scalar-relativistic LDA gives an isolated pair of neutral Mn and Br atoms (lowest electronic state found, relative to the separate atoms) (remark: not checked against measurements) a pair potential V(r) at r = 1.2 Å of 42.23 eV, a pair potential V(r) at r = 1.3 Å of 25.62 eV, a pair potential V(r) at r = 1.4 Å of 14.90 eV, a pair potential V(r) at r = 1.5 Å of 7.901 eV, a pair potential V(r) at r = 1.6 Å of 3.329 eV and a pair potential V(r) at r = 1.8 Å of -1.469 eV.